SrBr2 (Pbca, No. 61)
functional: DFT (r2SCAN)
relative energy E_rel of the rutile-type polymorph: 30 meV per atom

fluorite CdF2
functional: DFT (r2SCAN)
relative energy E_rel of the rutile-type polymorph: 47 meV per atom